DFT results

Formula, Theory, Elastic constant (C44) [GPa], Elastic constant (C55) [GPa], Elastic constant (C66) [GPa], Elastic constant (C15) [GPa], Elastic constant (C25) [GPa], Elastic constant (C35) [GPa]
X1-Nd2O5Si, r2SCAN, 81.7, 76.2, 73.3, -1.6, 17.5, 2.4